Calculated properties

HSE06 gives the (101) surface of Fe4CoSi (P4/mmm) (10.6 Å film) a density of states within about 0.2 eV of the Fermi level of 0.261 states/eV per atom, a spin polarisation near the Fermi level of -16.24 % and a largest spin moment on one atom of 3.256 μB.
PBEsol gives VSn2(0001) (P6222, No. 180) (7.3 Å film) a density of states within about 0.2 eV of the Fermi level of 1.163 states/eV per atom, a spin polarisation near the Fermi level of 38.26 % and a largest spin moment on one atom of 2.159 μB.
LDA predicts that WMo2Cr (P4/mmm, No. 123) (remark: doubtful) has a density of states within about 0.2 eV of the Fermi level of 0.651 states/eV per atom and a mean Fermi velocity of 4.023 10⁵ m/s.
HSE06 predicts that a (111) film of Cr2Pt6B (about 14 Å thick (on the ordered crystal's own axes)) has a density of states within about 0.2 eV of the Fermi level of 0.402 states/eV per atom, a spin polarisation near the Fermi level of -5.06 % and a largest spin moment on one atom of 3.712 μB.
r2SCAN gives Ti5V3C2N2(010) (Cm, No. 8) (10.2 Å film) a density of states within about 0.2 eV of the Fermi level of 0.570 states/eV per atom and a spin polarisation near the Fermi level of 4.69 %.
HSE06 predicts that Hf6PdGa2 (P-62m) has a density of states within about 0.2 eV of the Fermi level of 0.574 states/eV per atom.
PBEsol predicts that a sheet of CoPtSe4 (P2/m) (3 layers) has a density of states within about 0.2 eV of the Fermi level of 0.565 states/eV per atom.
rMGGAC predicts that HfNi2Ga(110) (Fm-3m, No. 225) (8.5 Å film) has a density of states within about 0.2 eV of the Fermi level of 0.579 states/eV per atom.
r2SCAN gives Mg3Pd3Ga2(001) (Cmcm, No. 63) (13.1 Å film) a density of states within about 0.2 eV of the Fermi level of 0.334 states/eV per atom.
HSE06 predicts that NiCu (P63/mmc, No. 194) has a density of states within about 0.2 eV of the Fermi level of 0.485 states/eV per atom and a mean Fermi velocity of 6.041 10⁵ m/s.
GAM gives Sc4Zn(101) (I4/mmm, No. 139) (9.6 Å film) a density of states within about 0.2 eV of the Fermi level of 1.624 states/eV per atom.
MVS predicts that Hf4GaAsN2(11-20) (P-6m2, No. 187) (8.2 Å film) has a density of states within about 0.2 eV of the Fermi level of 0.452 states/eV per atom.